DFT results

PBEsol predicts that Sr2Cu3O5 (space group Immm) (under biaxial strain of -3% in the (100) plane) has a density of states within about 0.2 eV of the Fermi energy of 0.373 states/eV per atom, an E(ε) − E(0) of 22.96 meV per atom and a mean in-plane stress σ∥ (positive = tensile) of -10.25 GPa.

PBE gives PdNi6Al (space group P4/mmm) (+1.6% biaxial strain in the (001) plane) a density of states within about 0.2 eV of the Fermi energy of 1.283 states/eV per atom, a spin polarisation near the Fermi level of -56.04 % and a largest local magnetic moment (spin contribution) of 0.463 μB.

PBEsol gives Ta2MoCN2 (space group P-6m2) a density of states within about 0.2 eV of the Fermi energy of 0.316 states/eV per atom, an orientationally averaged unscreened plasma frequency of 2.688 eV, a ħω_p,ab of 3.224 eV, a ⟨ρλ⟩ (orientational average) of 21.05 10⁻¹⁶ Ω m² and a ρ0λ within the basal plane of 14.68 10⁻¹⁶ Ω m².

PBEsol gives ordered Ta0.25Nb0.75N (space group Pmm2) (-1.5% equibiaxial strain in (001), other strain components zero) a density of states within about 0.2 eV of the Fermi energy of 0.189 states/eV per atom, an E(ε) − E(0) of 12.97 meV per atom and a mean in-plane stress σ∥ (positive = tensile) of -13.50 GPa.

LDA predicts that ordered VS0.5Se1.5 (space group P3m1) (with the lattice vectors of W2SSe3) has a density of states within about 0.2 eV of the Fermi energy of 0.803 states/eV per atom, a spin polarisation near the Fermi level of -9.41 % and a largest local magnetic moment (spin contribution) of 0.512 μB.

optB88-vdW gives TaVH (space group Cm) (under biaxial strain of -2% in the (001) plane) a density of states within about 0.2 eV of the Fermi energy of 0.628 states/eV per atom, an avg. Fermi velocity vF of 4.306 10⁵ m/s, an E(ε) − E(0) of 5.615 meV per atom and a mean in-plane stress σ∥ (positive = tensile) of -4.472 GPa.

LAK predicts that Fe2CoNi (space group P4/mmm) (-0.5% uniaxial strain along [001]) has a density of states within about 0.2 eV of the Fermi energy of 0.879 states/eV per atom, an avg. Fermi velocity vF of 3.364 10⁵ m/s, a spin polarisation near the Fermi level of -70.89 % and a largest local magnetic moment (spin contribution) of 3.022 μB.

PBEsol+D3 predicts that C15 CaAl2 (space group Fd-3m) (under 1 GPa pressure) has a density of states within about 0.2 eV of the Fermi energy of 0.445 states/eV per atom.

RPBE+D3 predicts that InGa2N2Sb (space group Imm2) has a density of states within about 0.2 eV of the Fermi energy of 0.182 states/eV per atom.

PBE gives TiTaSiGe (space group Pmmm) (-3% equibiaxial strain in (010), other strain components zero) a density of states within about 0.2 eV of the Fermi energy of 0.438 states/eV per atom, an E(ε) − E(0) of 42.52 meV per atom and a mean in-plane stress σ∥ (positive = tensile) of -15.27 GPa.

PBE gives ZrSiGe (space group F222) (with the lattice vectors of TiSiGe) a density of states within about 0.2 eV of the Fermi energy of 0.305 states/eV per atom.

r²SCAN predicts that HfTiGe2 (space group Pmn21) (remark: doubtful) has a density of states within about 0.2 eV of the Fermi energy of 0.249 states/eV per atom.

r²SCAN predicts that Ni2Cu5 (space group R-3m) has a density of states within about 0.2 eV of the Fermi energy of 0.507 states/eV per atom.

r²SCAN predicts that Zn4SnSe5 (space group R-3m) has a density of states within about 0.2 eV of the Fermi energy of 0.121 states/eV per atom.

optB86b-vdW predicts that NbTaMo2 (space group Fm-3m) has a density of states within about 0.2 eV of the Fermi energy of 0.583 states/eV per atom.

PBE gives ordered Si0.5Ge0.25Sn0.25 (space group P3m1) a density of states within about 0.2 eV of the Fermi energy of 0.222 states/eV per atom.